Simulation summary

- free-standing ZrO2 slab (parent phase: monoclinic P21/c, orientation: (001), cation layers: 6), with 1 × (3 O replaced by 2 N) on each face per 27 Å² cell: HSE06 on r2SCAN+rVV10 geometries (remark: not checked against measurements; the k-mesh can miss a band edge) ionisation energy (mean of both faces) 7.31 eV, electron affinity (mean of both faces) 3.07 eV, calculated band gap (counting any surface states) 4.2 eV
- freestanding polar orthorhombic (Pmn2_1) HfO2 (101) slab with 6 cation layers, indexed on a 3.4 × 5.1 × 3.8 Å cell, bare, faces named by its polarization as cut: HSE06 on r2SCAN+rVV10 geometries (remark: not checked against measurements; the film left that phase as it relaxed, and what it became depends on the search; the k-mesh can miss a band edge) ionisation energy (polarization's positive face) 8.16 eV, ionisation energy (polarization's negative face) 8.16 eV, electron affinity (polarization's positive face) 2.91 eV, electron affinity (polarization's negative face) 2.91 eV, calculated band gap (counting any surface states) 5.2 eV